DFT results

When a free-standing (100) film of 5 cation layers cut from antipolar orthorhombic (Pbca) Hf0.5Zr0.5O2 (indexed on a 10.0 × 5.2 × 5.1 Å cell, Hf and Zr in alternate planes, bare) is calculated with one-shot HSE06 on r²SCAN+rVV10 orbitals and geometries (remark: not checked against measurements; it may have no barrier to the lower form; only metastable), the specific surface energy (mean of both faces) is 1.93 J/m^2 and the relative energy ΔE referenced to monoclinic P21/c bulk is 692.4 meV per cation.

When a free-standing HfO2 slab (parent phase: polar orthorhombic Pca21, orientation: (111), cation layers: 6) (polar c axis, OH⁻ groups added to the positive face and H⁺ ions to the negative face, 1 of each per 45 Å² surface cell) is calculated with one-shot HSE06 on r²SCAN+rVV10 orbitals and geometries (remark: not checked against measurements), the specific surface energy (mean of both faces, relative to the crystal and free H2O at 0 K) is 0.97 J/m^2, the relative energy (references: bulk monoclinic P21/c and free H2O, 0 K) is 298.9 meV per cation, the parent-crystal ΔE vs. bulk monoclinic (P21/c) is 71.9 meV per cation and the total-energy change per pair of compensating surface charges, relative to the bare film, with H2O consumed (negative if favored) is -2.344 eV.